DFT results

Ga2Mg2CaN4 (Cm), hole transport
functional: HSE06 with spin–orbit coupling
Seebeck coefficient (1e+18 cm⁻³ doping, 900 K): 840 μV/K
Seebeck coefficient (1e+19 cm⁻³ doping, 900 K): 642 μV/K
Seebeck coefficient (1e+20 cm⁻³ doping, 900 K): 444 μV/K
Seebeck coefficient (1e+21 cm⁻³ doping, 900 K): 248 μV/K

CaCO3 (P321), electrons
functional: r2SCAN with spin–orbit coupling
Seebeck coefficient (1e+18 cm⁻³ doping, 900 K): -775 μV/K
Seebeck coefficient (1e+19 cm⁻³ doping, 900 K): -577 μV/K
Seebeck coefficient (1e+20 cm⁻³ doping, 900 K): -381 μV/K
Seebeck coefficient (1e+21 cm⁻³ doping, 900 K): -196 μV/K